{"formula": "K4OsO6", "sg": "R-3c", "xc": "r2SCAN", "shear modulus [GPa]": 20, "modulus of elasticity in tension [GPa]": 50}
{"formula": "Sc3ZrN4", "sg": "Cmmm", "xc": "r2SCAN", "shear modulus [GPa]": 175, "modulus of elasticity in tension [GPa]": 417}
{"formula": "SrHfSb2", "sg": "R-3m", "xc": "r2SCAN+rVV10", "shear modulus [GPa]": 35, "modulus of elasticity in tension [GPa]": 87}
{"formula": "SmMoO4Cl", "sg": "C2/m", "xc": "r2SCAN", "shear modulus [GPa]": 21, "modulus of elasticity in tension [GPa]": 57}
{"formula": "pseudowollastonite-type SrGeO3", "sg": "C2/c", "xc": "r2SCAN", "shear modulus [GPa]": 38, "modulus of elasticity in tension [GPa]": 97}
{"formula": "YThN2", "sg": "R-3m", "xc": "r2SCAN", "shear modulus [GPa]": 102, "modulus of elasticity in tension [GPa]": 254}
{"formula": "TlYP2Se6", "sg": "P2_1", "xc": "r2SCAN+rVV10", "shear modulus [GPa]": 16, "modulus of elasticity in tension [GPa]": 40}
{"formula": "CoIn", "sg": "P6/mmm", "xc": "PBEsol", "shear modulus [GPa]": 23, "modulus of elasticity in tension [GPa]": 64}
{"formula": "PbTi3O7", "sg": "P2_1/m", "xc": "r2SCAN", "shear modulus [GPa]": 73, "modulus of elasticity in tension [GPa]": 189}
{"formula": "Pd3AgBi", "sg": "P2_1/m", "xc": "PBEsol", "shear modulus [GPa]": 32, "modulus of elasticity in tension [GPa]": 90}
{"formula": "Li3IrIn4", "sg": "I4/mmm", "xc": "r2SCAN+rVV10", "shear modulus [GPa]": 40, "modulus of elasticity in tension [GPa]": 101}
{"formula": "Nb3P2", "sg": "P4/m", "xc": "r2SCAN+rVV10", "shear modulus [GPa]": 113, "modulus of elasticity in tension [GPa]": 286}
{"formula": "Ag2Au7", "sg": "P-31m", "xc": "r2SCAN", "shear modulus [GPa]": 23, "modulus of elasticity in tension [GPa]": 65}
{"formula": "Y5Ni2Sb", "sg": "I4/mcm", "xc": "PBEsol", "shear modulus [GPa]": 25, "modulus of elasticity in tension [GPa]": 67}
{"formula": "TbScTe", "sg": "P4/nmm", "xc": "PBEsol", "shear modulus [GPa]": 38, "modulus of elasticity in tension [GPa]": 97}
{"formula": "Ba2CaOsO6", "sg": "Fm-3m", "xc": "r2SCAN", "shear modulus [GPa]": 62, "modulus of elasticity in tension [GPa]": 159}